PBEsol run on Bi adatom on Mo(211) (remark: the same calculation in r2SCAN+rVV10 missed its lab check on barriers) finished: hopping diffusion barrier in the easiest direction = 0.413 eV, hopping diffusion barrier in the second easiest direction = 1.493 eV, barrier for exchange with a surface atom = 1.713 eV